Simulation summary

| Crystal | Case | Method | Remark | Adsorption energy (negative if bound) [eV] |
|---|---|---|---|---|
| TaF5 adsorbed on hydroxylated anatase TiO2(001), with 4.7 terminal OH per nm² | coverage 0.78 per nm², intact | rev-vdW-DF2//r2SCAN+rVV10 | not checked against measurements; partly dissociated, with a bond stretched by over 18%; the real surface's reconstruction is left out; counts from the monomer, though the vapour can be largely dimers; a bond of the surface opens | -1.74 |
| trifluoroacetylacetone (enol) adsorbed on α-quartz SiO2(0001) with 9.7 geminal silanols per nm² | intact molecule, surface coverage 0.70 nm^-2 | r2SCAN+rVV10 | this method missed its lab check | -0.67 |
| iPrOH adsorbed on bare α-MoO3(010) | intact molecule, surface coverage 0.77 nm^-2 | r2SCAN+rVV10 | - | -0.50 |
| HBr adsorbed on fluorinated monoclinic HfO2(001), with 7.6 bridging F per nm² | coverage 0.95 per nm², intact | HSE06-D3//r2SCAN+rVV10 | not checked against measurements; one of several forms of this termination; the surface is metastable, as it has a lower form; at best metastable, as a reacted form is lower in r2SCAN+rVV10 | -0.61 |